DFT results

PBEsol ΔSCF on r2SCAN+rVV10 geometries run on clean (100) surface of TiN, surface Ti atom (bonded to 5 N, and to Br of the adsorbate; level with the adsorbate-free surface's top heavy atom) beside reacted HBr (split into Br (on Ti) and H (on Ti)), θ = 0.86 nm⁻² (remark: its lab check passed, but had no case like this; its calibration, in a metal, may not carry over; other products may be lower) finished: core-level Ti 2p3/2 binding energy (from the Fermi level, calibrated to one measured line) = 455.13 eV
RPBE ΔSCF on r2SCAN+rVV10 geometries run on bare C54-TiSi2(001), surface Ti atom (bonded to 8 Si, and to O of the adsorbate; level with the adsorbate-free surface's top heavy atom; one of 2 alike) beside intact adsorbed acetic acid, coverage 0.64 per nm² (remark: its lab check passed, but had no case like this; the thin slab distorts; the surface is metastable, as it has a lower form; its calibration, in a metal, may not carry over) finished: core-level Ti 2p3/2 binding energy (from the Fermi level, calibrated to one measured line) = 453.90 eV
r2SCAN ΔSCF run on m-HfO2(010) with TiN(001) top and bottom electrodes, Ti atom (bonded to 5 N at 2.05 to 2.13 Å and 1 O at 2.12 Å; bonded to the added O; 2.2 Å into the electrode from the electrode's outer plane) at O on N's site (in the electrode's outer plane) in a stack (remark: atoms' shifts narrowly missed their lab check; one small model of the interface; the stack has a lower, rebuilt form) finished: core-level Ti 2p3/2 binding energy (from the Fermi level, calibrated to one measured line) = 454.98 eV, core-level Ti 2p binding-energy shift (relative to the mean line inside the electrode without the defect) = -0.11 eV